DFT results

r²SCAN run on K₂O in Pnma finished: formation energy per atom = -1.1 eV per atom; vs experimental value: K2O (cubic, Fm-3m): formation enthalpy = -363 kJ/mol
SevenNet-l3i5 (machine-learned potential) run on MnAs₄ in P-1 (remark: doubtful) finished: formation energy per atom = -0.1 eV per atom
LDA run on InGa₂B₂As₅ in Imm2 (remark: doubtful: it includes the strain energy of another functional's geometry) finished: formation energy per atom = 0.0 eV per atom
r²SCAN run on Sr4Ir4AlGaSi2 in I4mm finished: formation energy per atom = -0.7 eV per atom
r²SCAN+rVV10 run on Zr₂Pt₂GaAs in I-42d finished: formation energy per atom = -1.1 eV per atom
LDA run on AuBiIn in F-43m finished: formation energy per atom = -0.1 eV per atom
PBEsol run on ordered Ba₁.₅Sr₀.₅Pd₂Ag in C2 finished: formation energy per atom = -0.5 eV per atom
PBEsol run on B₂NP in R3m finished: formation energy per atom = -0.4 eV per atom
MACE-MPA-0 (machine-learned potential) run on Lu₂AsBi in R-3m finished: formation energy per atom = -1.1 eV per atom
r²SCAN run on CdPdNiIn in F-43m finished: formation energy per atom = -0.3 eV per atom
PBEsol run on WAg₂Cu in P4/mmm finished: formation energy per atom = 0.4 eV per atom
PBEsol run on LiCaSb in P4/nmm finished: formation energy per atom = -1.0 eV per atom
PBEsol run on SnPb3STe2Se in Pm finished: formation energy per atom = -0.4 eV per atom
PBEsol+D3(BJ) run on NaSbO₂ in C2/c (remark: doubtful: it includes the strain energy of another functional's geometry) finished: formation energy per atom = -1.6 eV per atom
PET-MAD-S 1.6 (machine-learned potential) run on BAl2PAs2 in I-4m2 finished: formation energy per atom = -0.3 eV per atom
HSE06 run on ordered Hf₂In₀.₅Ga₀.₅ in C2/m finished: formation energy per atom = -0.3 eV per atom
MS-B86bl run on ordered In₀.₂Al₀.₈Sb₀.₄P₀.₆ in Cm finished: formation energy per atom = -0.4 eV per atom
r²SCAN+SOC run on AgAl₂S₃I in Cm finished: formation energy per atom = -1.0 eV per atom
LDA run on Sc4As3S in Cmmm finished: formation energy per atom = -1.7 eV per atom
MACE-MPA-0 (machine-learned potential) run on ordered AlAs₀.₂₅Sb₀.₇₅ in R3m finished: formation energy per atom = -0.2 eV per atom
r²SCAN+D3(BJ) run on As₄SeS₃Cl₄ in Cm finished: formation energy per atom = -0.5 eV per atom
PET-OMAD-S (machine-learned potential) run on Mg₂Ge₂P₃N in C2 finished: formation energy per atom = -0.3 eV per atom
AM05 run on Ba₄O₃ in P-43m finished: formation energy per atom = -2.2 eV per atom
HSE06 run on Mg₂ZrRh₄Ge in P4/mmm finished: formation energy per atom = -0.9 eV per atom